Simulation summary

We ran r2SCAN on HSE06 geometries on Sc on Ga's site next to a vacancy of Ga in wurtzite GaN (P63mc) (charge -1, spin 1, about Cs symmetry, nucleus: N with 3 Ga at 1.92 to 1.93 Å, with the most spin, mean of 2 alike) (remark: in a test radical the isotropic part was over 25% off the all-electron value) and found that its isotropic ¹⁴N hyperfine coupling a is 30.2 MHz and its axial ¹⁴N hyperfine coupling b (A∥ = a + 2b) is 18.3 MHz. We ran r2SCAN on HSE06 geometries on Zr on Al's site next to a vacancy of Al in wurtzite AlN (P63mc) (charge 0, spin 1, about Cs symmetry, nucleus: N with 4 Al at 1.88 to 1.90 Å, 2.91 Å from the atom with the most spin, mean of 2 alike) (remark: in a test radical the isotropic part was over 25% off the all-electron value) and found that its isotropic ¹⁴N hyperfine coupling a is 2.24 MHz and its axial ¹⁴N hyperfine coupling b (A∥ = a + 2b) is 1.08 MHz. When a nearest-neighbor Mg$_{B}$–H$_{i}$ pair in c-BN (charge +1, spin 1/2, about Cs symmetry, nucleus: N with 4 B at 1.55 to 1.57 Å, 2.36 Å from the atom with the most spin, mean of 2 alike) is calculated with PBEsol on HSE06 geometries (remark: probably depends on the cell's size), the isotropic ¹⁴N hyperfine coupling a is 1.90 MHz, the axial ¹⁴N hyperfine coupling b (A∥ = a + 2b) is 2.68 MHz, the quadrupole coupling eQVzz/h of ¹⁴N is 0.26 MHz and the net spin on the atom (in its Voronoi cell) is 0.042 electrons.